Calculated properties

At the transition-state theory on r2SCAN+rVV10 level, the reaction O-AlH2(NMe3)* + H2O → O-AlH(OH)(NMe3)* + H2 (co-reactant's ligand exchange; following O-H* + AlH3(NMe3) → O-AlH2(NMe3)* + H2; the grafted Al is bonded to one O of the surface) on α-cristobalite SiO2(101) slab with 4.9 single Si–OH groups per square nanometer of surface (lateral cell size 1.63 nm²) (remark: this method missed its lab check on barriers; a higher saddle may lie on the way) shows a log10 of the reaction rate per free site (s⁻¹) from the gas phase at 1 Torr and 200 °C of 4.8, a log10 of the reaction rate per free site (s⁻¹) from the gas phase at 1 Torr and 300 °C of 4.1, a log10 of the reaction rate per free site (s⁻¹) from the gas phase at 1 Torr and 400 °C of 3.6, a lg(k/s⁻¹) for passage over the barrier from the adsorbed state at 100 °C of 7.1, a lg(k/s⁻¹) for passage over the barrier from the adsorbed state at 200 °C of 8.1 and a lg(k/s⁻¹) for passage over the barrier from the adsorbed state at 300 °C of 8.6.